Within r²SCAN, AlAgSeS (I2₁2₁2₁) (remark: doubtful: the cell is unstable against strain in DFT) is found to have a bulk modulus of 64 GPa.
ScAlNa₂TeSe₃ (C2/m) was studied in PET-OMat-S (machine-learned potential), where its bulk modulus equals 40 GPa.
Within r²SCAN, MoCo2Cu (I4/mmm) is found to have a bulk modulus of 259 GPa.
Within GGA-PBEsol, In₂CoSc₃ (P4/mmm) is found to have a bulk modulus of 86 GPa.